Calculated properties

According to HSE06, AlGa2N3 [Cmc2_1] has a magnetic moment of 0.00 μB per atom.
According to r2SCAN+rVV10, F6Rb3Rh [Fm-3m] has a magnetic moment of 0.00 μB per atom.
According to r2SCAN+rVV10, Cd2Na13 [P-1] has a magnetic moment of 0.00 μB per atom.
According to r2SCAN+rVV10, Bi3La2SnZn [P-4m2] has a magnetic moment of 0.00 μB per atom.
According to HSE06, pyrochlore Ca2Nb2O7 has a magnetic moment of 0.00 μB per atom.
At the r2SCANh level, Cu2HgS3SeSi [Pmn2_1] shows a magnetic moment of 0.00 μB per atom.
According to r2SCAN, Ag2Mg3 [I4/mmm] has a magnetic moment of 0.00 μB per atom.
At the r2SCANh level, ZB AsGa shows a magnetic moment of 0.00 μB per atom.
According to r2SCAN+rVV10, BHoNi2 [Pnma] (remark: 4f moments left out) has a magnetic moment of 0.00 μB per atom.
At the optB86b-vdW level, Hf2Te [P6_3/mmc] shows a magnetic moment of 0.00 μB per atom.
At the r2SCAN level, Cu2Li3Zn4 [P-3m1] shows a magnetic moment of 0.00 μB per atom.
According to r2SCAN+rVV10, TlSe-type InS2Tl [I4/mcm] has a magnetic moment of 0.00 μB per atom.
According to r2SCAN+rVV10, AsPt2Se [P-6m2] has a magnetic moment of 0.00 μB per atom.
According to r2SCAN+rVV10, KNbO5Ti [Pnma] has a magnetic moment of 0.00 μB per atom.
According to r2SCAN, La2InTe [Cmcm] has a magnetic moment of 0.00 μB per atom.
At the r2SCAN level, AgGaMgSe3 [Cm] shows a magnetic moment of 0.00 μB per atom.
According to r2SCAN+rVV10, Ag3SbTe3 [R3c] has a magnetic moment of 0.00 μB per atom.
At the HSE06 level, Ca2O4Sn [Pbam] shows a magnetic moment of 0.00 μB per atom.
At the HSE06 level, HgO6Rb2Te2 [C2/m] shows a magnetic moment of 0.00 μB per atom.
At the r2SCAN+rVV10 level, KLi2P [Pmmn] shows a magnetic moment of 0.00 μB per atom.
At the r2SCANh level, zircon-type O4ScV [I4_1/amd] shows a magnetic moment of 0.00 μB per atom.
According to r2SCAN+rVV10, AgBaP [P6_3/mmc] has a magnetic moment of 0.00 μB per atom.
According to r2SCANh, BCuHg2S4 [I-42m] has a magnetic moment of 0.00 μB per atom.
According to r2SCAN, KMo2O8Sm [I-4] (remark: 4f moments left out) has a magnetic moment of 0.00 μB per atom.
At the r2SCAN level, Li2O3Si [Cmc2_1] shows a magnetic moment of 0.00 μB per atom.
At the HSE06 level, AsP2Sr3 [P-62m] shows a magnetic moment of 0.00 μB per atom.
According to r2SCAN+rVV10, ordered Cd0.25Zn0.75S [I-42m] has a magnetic moment of 0.00 μB per atom.
At the r2SCAN level, FeIr5 [C2/m] shows a magnetic moment of 0.00 μB per atom.
According to HSE06, Al2GaP3 [Cc] has a magnetic moment of 0.00 μB per atom.
At the r2SCAN level, Al2S5Zn2 [C2] shows a magnetic moment of 0.00 μB per atom.
According to r2SCAN, Cu3SiS4 [I-42m] has a magnetic moment of 0.00 μB per atom.
At the revTPSS level, W3Si4 [I4/mmm] shows a magnetic moment of 0.00 μB per atom.